Simulation summary

formula; space group; functional; remark; mean electron effective mass [electron masses]
ScAlO3; R3c; r²SCAN; doubtful; 2.71